| compound | space group | case | theory | remark | result |
|---|---|---|---|---|---|
| Fe7Pt3Ni2 | P2/m | W-on-Fe substitution (site 4 of 5), 1 in 14 | r2SCAN | - | DOS within ~0.4 eV of E_F 0.631 states/eV per atom; spin polarisation near the Fermi level -55.64 %; net μ_spin per cell 41.14 Bohr magnetons; largest on-site spin moment 3.074 Bohr magnetons |
| MgVO3 | Cmcm | Au substituting for Mg, 1 in 6 | r²SCAN+rVV10 | - | net μ_spin per cell 5 Bohr magnetons; largest on-site spin moment 0.788 Bohr magnetons |
| La3PAs2 | Immm | - | BEEF-vdW | - | DOS within ~0.2 eV of E_F 0.059 states/eV per atom |
| Ir3Rh | - | (111) film, about 9 Å thick | TM | - | electron work function 5.43 eV |
| 3R-Lu2CCl2 | - | two-dimensional (2D) nanosheet, 2 layers | PBEsol+D3(BJ) | - | computed E_g^dir 0.979 eV |
| Tl2ZnSiTe4 | I-42m | neutral Te vacancy, 32-atom cell | HSE06 | - | computed largest energy gap near the Fermi level 0.953 eV; computed energy gap between occupied and unoccupied states 0.953 eV |
| Mg2Ga3AlO8 | C2/m | neutral O-site vacancy (next to 1 Al, 2 Ga and 1 Mg), 28-atom cell, from the pure elements | optB88-vdW | doubtful: it includes the strain energy of another functional's geometry | defect formation energy 5.38 eV |
| Nb2Mo2O11 | R-3m | - | HSE06+D3 | - | atomic volume 15.5 Å^3/atom |